Calculated properties

orthorhombic NiPdSi2 (space group Pmc21, no. 26), (110) surface plane, non-spin-polarized by r²SCAN → surface energy 1.41 J/m2
orthorhombic Ta8B11 (space group Imm2, no. 44), (120) surface plane by r²SCAN → surface energy 3.14 J/m2
Y3RuGe2 (space group Pnma), (201) surface by r²SCAN → surface energy 1.17 J/m2
MgHf2N3 (space group Pnma), (010) surface by r²SCAN → surface energy 1.53 J/m2
orthorhombic BaCu2Te2 (space group Pnma, no. 62), (210) surface plane by r²SCAN (remark: may be polar) → surface energy 0.40 J/m2
orthorhombic MgCd3S4 (space group Pmn21, no. 31), (100) surface plane by r²SCAN → surface energy 0.49 J/m2
hexagonal ZrO (space group P-62m, no. 189), (10-11) surface plane by r²SCAN → surface energy 1.68 J/m2
tetragonal YCu4Si3 (space group P4/mmm, no. 123), (102) surface plane by r²SCAN → surface energy 1.30 J/m2
orthorhombic Ba3TeO4Br2 (space group Amm2, no. 38), (104) surface plane by r²SCAN → surface energy 0.42 J/m2
monoclinic Sc2Ti2O7 (space group C2/c, no. 15), (110) surface plane by r²SCAN → surface energy 0.96 J/m2
PaRhAl5 (space group P4/mmm), (201) surface by r²SCAN → surface energy 1.83 J/m2
cubic HfZrW4 (space group F-43m, no. 216), (311) surface plane by r²SCAN → surface energy 3.17 J/m2
orthorhombic InSn2S4 (space group Cmmm, no. 65), (100) surface plane by r²SCAN+rVV10 → surface energy 0.24 J/m2
tetragonal SrPrVO4 (space group I4mm, no. 107), (110) surface plane by r²SCAN → surface energy 1.15 J/m2
BaAl(BO3)F2 (space group P-62c), (10-12) surface by r²SCAN → surface energy 0.74 J/m2
cubic HfIr2Zn (space group Fm-3m, no. 225), (100) surface plane by r²SCAN → surface energy 2.65 J/m2